Calculations on a platinum dopant on a palladium site (site 1 of 7) in orthorhombic Mo3Pd13 (No. 38) (1 in 26) with DFT (PBEsol) yield a D(E) averaged from about 0.4 eV below to about 0.4 eV above EF of 0.910 states/eV per atom.

Calculations on a nickel dopant on a palladium site (next to 1 In, 6 Pd and 7 Ti) in trigonal Ti2Pd3In (No. 164) (1 in 18) with BEEF-vdW yield a D(E) averaged from about 0.4 eV below to about 0.4 eV above EF of 1.026 states/eV per atom.

Calculations on tetragonal Rb2NbBr4I2 (No. 139) with r2SCAN+SOC (remark: doubtful: a missing or small moment may come from starting with too little spin, or none) yield a D(E) averaged from about 0.4 eV below to about 0.4 eV above EF of 0.733 states/eV per atom.

With vdW-DF2, we obtain for Ca substituting for La in LaPd5P (P4/mmm) (1 in 4) a D(E) averaged from about 0.4 eV below to about 0.4 eV above EF of 0.379 states/eV per atom.

Calculations on a germanium dopant on a silicon site in anticotunnite Mg2Si (1 in 16) with vdW-DF2 yield a D(E) averaged from about 0.4 eV below to about 0.4 eV above EF of 0.214 states/eV per atom.

With DFT (PBEsol), we obtain for a nickel dopant on a copper site (site 2 of 3) in tetragonal MnPd4Cu3 (No. 123) (1 in 12) (remark: not the ground state) a D(E) averaged from about 0.4 eV below to about 0.4 eV above EF of 0.616 states/eV per atom, a spin polarization around the Fermi energy of 0.90 %, a net spin magnetisation per cell of 18.92 μ_B and a highest spin moment of any atom of 3.857 μ_B.

Calculations on a manganese dopant on a magnesium site (next to 12 Mg) in hexagonal Mg14CuBi (No. 187) (1 in 28) with HSE12 yield a D(E) averaged from about 0.4 eV below to about 0.4 eV above EF of 0.346 states/eV per atom, a spin polarization around the Fermi energy of -3.67 %, a net spin magnetisation per cell of 3.899 μ_B and a highest spin moment of any atom of 4.685 μ_B.

With DFT (r2SCAN), we obtain for Sc substituting for Fe in FeSi2 (P4/mmm) (12.5% Sc) (remark: doubtful) a D(E) averaged from about 0.4 eV below to about 0.4 eV above EF of 0.314 states/eV per atom, a spin polarization around the Fermi energy of 17.31 %, a net spin magnetisation per cell of 4.24 μ_B and a highest spin moment of any atom of 1.108 μ_B.

With SCAN+rVV10, we obtain for a neutral tantalum vacancy in cubic TaWCr4 (No. 216) (24-atom cell) a D(E) averaged from about 0.4 eV below to about 0.4 eV above EF of 0.835 states/eV per atom.

Calculations on inverse Heusler Mn2CoGe with DFT (r2SCAN) (remark: doubtful: the average over energy may be far from the value at the Fermi level itself, and can even change the other way) yield a D(E) averaged from about 0.4 eV below to about 0.4 eV above EF of 0.602 states/eV per atom and a spin polarization around the Fermi energy of -38.38 %.

Calculations on a gallium dopant on an indium site in tetragonal Mn3Pd4In (No. 139) (1 in 4) with DFT (r2SCAN) yield a D(E) averaged from about 0.4 eV below to about 0.4 eV above EF of 0.341 states/eV per atom, a net spin magnetisation per cell of 0.076 μ_B and a highest spin moment of any atom of 4.274 μ_B.

Calculations on tetragonal TaW6Mo (No. 123) with DFT (LDA) yield a D(E) averaged from about 0.4 eV below to about 0.4 eV above EF of 0.433 states/eV per atom.

With HSEsol, we obtain for a nitrogen dopant on an oxygen site (site 3 of 3) in monoclinic Ba6O5F (No. 12) (1 in 15) a D(E) averaged from about 0.4 eV below to about 0.4 eV above EF of 0.138 states/eV per atom.

Calculations on La2Au7Al3 (P2/m) with r2SCAN+SOC yield a D(E) averaged from about 0.4 eV below to about 0.4 eV above EF of 0.438 states/eV per atom.

With hybrid DFT (HSE06), we obtain for a lanthanum dopant on a lutetium site in cubic Lu3TlC (No. 221) (1 in 24) a D(E) averaged from about 0.4 eV below to about 0.4 eV above EF of 0.113 states/eV per atom.

Calculations on Sr3Pt (P6322) with r2SCAN+rVV10 (remark: doubtful: the average over energy may be far from the value at the Fermi level itself, and can even change the other way) yield a D(E) averaged from about 0.4 eV below to about 0.4 eV above EF of 0.622 states/eV per atom.

Calculations on cubic Mg2VO4 (No. 227) with DFT (r2SCAN) (remark: doubtful: this method may have relaxed the cell to another structure than the given one) yield a D(E) averaged from about 0.4 eV below to about 0.4 eV above EF of 0.191 states/eV per atom.

With SOGGA, we obtain for a neutral copper vacancy (site 2 of 3) in monoclinic PtCu3 (No. 12) (32-atom cell) a D(E) averaged from about 0.4 eV below to about 0.4 eV above EF of 0.378 states/eV per atom.

Calculations on monoclinic Sb2NiCS2 (No. 8) with hybrid DFT (HSE06) yield a D(E) averaged from about 0.4 eV below to about 0.4 eV above EF of 0.334 states/eV per atom.

With DFT (PBEsol), we obtain for neutral aluminum on the niobium site in triclinic TiAlNb2C4 (No. 2) (32-atom cell) a D(E) averaged from about 0.4 eV below to about 0.4 eV above EF of 0.211 states/eV per atom.

Calculations on Li substituting for Mg (next to 1 Au, 8 Mg and 3 Pt) in Mg7Pt2Au2 (Imm2) (2.86% Li) with hybrid DFT (HSE06) yield a D(E) averaged from about 0.4 eV below to about 0.4 eV above EF of 0.293 states/eV per atom.

With HSEsol, we obtain for Ag5Al2 (P-1) a D(E) averaged from about 0.4 eV below to about 0.4 eV above EF of 0.237 states/eV per atom.

Calculations on a gallium dopant on an indium site in CsCl-type RhIn (1 in 16) with DFT (PBEsol) yield a D(E) averaged from about 0.4 eV below to about 0.4 eV above EF of 0.506 states/eV per atom.

Calculations on tetragonal HfTiNi2Ge4 (No. 99) with optB86b-vdW yield a D(E) averaged from about 0.4 eV below to about 0.4 eV above EF of 0.669 states/eV per atom.